Computed values

RbSc13Ti6S32 (P-1) by r2SCAN+rVV10 => ΔE_f -1.92 eV per atom
Ca2Cd15Al2Si6O32 (P-1, #2) by DFT (r2SCAN) => ΔE_f -2.16 eV per atom
CuAlP4 (P21/c) by DFT (r2SCAN) => ΔE_f -0.29 eV per atom
BaRh2Sn (P6_3/mmc, #194) by DFT (r2SCAN) => ΔE_f -0.49 eV per atom
Ta2Ni21B6 (Fm-3m) by DFT (r2SCAN) => ΔE_f -0.32 eV per atom
Mo4N5 (C2/m) by DFT (r2SCAN) => ΔE_f -0.53 eV per atom
PtMo2O8 (Pnnm) by hybrid DFT (HSE06) => ΔE_f -1.47 eV per atom
Ni3CoTe8 (P-3m1, #164) by DFT (r2SCAN) => ΔE_f -0.22 eV per atom